* Hf6NiGaSb [No. 174]: r2SCAN bulk modulus 132 GPa
* 1L-PtSeTe/1L-WTeSe: HSE06 with r2SCAN's spin-orbit shift calculated lower sheet's gap 1.49 eV, calculated upper sheet's gap 1.13 eV
* KNbO3(100) covered by orthorhombic SrZrO3(010): r2SCAN+rVV10 work of separation 1.02 J/m², shortest distance across 2.22 Å, interface dipole 1.96 eV
* Na3Sb(10-11) covered by Nb3Si(100): r2SCAN+rVV10 shortest distance across 2.75 Å, interface dipole 1.87 eV